DFT results

[HSE] KAgTe [P4/nmm, No. 129]: computed band gap E_g = 1.67 eV
[r²SCAN] K3Mg4Se4Br3 [Pmc21, No. 26]: computed band gap E_g = 3.43 eV
[an optimally tuned hybrid] trilithium heptaphosphide [P63, No. 173]: computed band gap E_g = 3.84 eV
[HSE] arsenopyrite-type RuSbS: computed band gap E_g = 1.54 eV